Simulation summary

formula  symmetry  case  functional  remark  result
monoclinic BeHgS$_2$  Cm  (001) biaxial strain, ε = +1.5%  PBEsol  -  theoretical E$_{gap}$ 1.12 eV
CaLa2SnN  P4/mmm  -  PET-MAD-S 1.6 (machine-learned potential)  -  V/N 25.5 Å^3/atom
rhombohedral Ti$_2$SiC  R3m  -  HSE12s  -  density of states within about 0.2 eV of the Fermi energy 0.338 states/eV per atom; mean Fermi speed 5.955 10⁵ m/s
trigonal MgLaNi$_2$P$_2$  P$\bar{3}$m1  (11$\bar{2}$0) biaxial strain, ε = -1%  HSE06  -  V/N 15.6 Å^3/atom
cubic Li$_2$CaSi  F$\bar{4}$3m  -  PBEsol  doubtful  low-frequency dielectric constant 29.1
rhombohedral TiMoS$_4$  R3m  -  GFN1-xTB (tight binding)  doubtful: it relaxed to a cell whose proportions differ from the given one's by over 8%; without LO-TO splitting  highest phonon wavenumber at q = 0 (without LO–TO splitting) 394 1/cm
tetragonal NaIn$_3$P$_2$Te$_2$  P$\bar{4}$m2  in the unit cell of AgIn$_3$P$_2$Te$_2$  r²SCAN+D3(BJ)  -  theoretical minimum direct energy gap 1.123 eV
rhombohedral In$_4$NAs$_2$P  R3m  -  r²SCAN+SOC  -  theoretical E$_{gap}$ 0.00 eV
ScBiSbInO6  R3  at 2 GPa  r2SCAN  -  lattice parameter a 5.824 Å; cell length c 14.60 Å; ρ 6.812 g/cc; mean nearest-neighbor separation 2.052 Å; shortest In–neighbor distance in the first coordination shell 2.111 Å; longest In–neighbour distance in the first coordination sphere 2.228 Å
trigonal Sc$_2$GaAlN$_4$  P3m1  -  r2SCAN  -  harmonic average of the effective mass of holes over crystal directions 3.588 m_e
orthorhombic TiAl$_2$  Cmcm  in the unit cell of MoAl$_2$  LAK  -  density of states within about 0.2 eV of the Fermi energy 0.557 states/eV per atom
orthorhombic Sr$_2$IrPtN$_2$  Pmmm  -  MS-B86bl  -  V/N 19.0 Å^3/atom
monoclinic ordered Rb$_{0.5}$K$_{0.5}$O  C2/c  -  r2SCAN  -  V/N 20.5 Å^3/atom
tetragonal HfTiMoCu  P4mm  -  TM  -  V/N 16.1 Å^3/atom
cubic Pd$_3$PtAl$_8$  Pm$\bar{3}$m  -  r2SCAN  -  K$_0$ 127 GPa
hexagonal Ti$_4$AuAsN$_2$  P$\bar{6}$m2  -  r2SCAN  -  V/N 13.1 Å^3/atom